Calculated properties

| Compound | Case | Method | Remark | Largest distance from Hf to a nearest neighbor [angstrom] | Displacement of the Hf atom from its ideal lattice site [angstrom] | ⟨Δa/a⟩ expected on full cell relaxation [%] |
|---|---|---|---|---|---|---|
| ZnO (P63mc) with Hf on 6.25% of the Zn sites (2.6×10²¹ cm⁻³) | periodic array of neutral dopants, at the undoped r2SCAN lattice, site symmetry 3m | DFT-r2SCAN | not checked against measurements; another form is close in energy, and other methods may prefer it | 2.204 | 0.33 | 1.200 |